formula	space group	system	theory	change of the net moment by a vacancy [μB]
Au4ZrSc	P4/mmm, tetragonal	neutral vacancy on the Zr sublattice (V_Zr)	DFT (r2SCAN)	0.00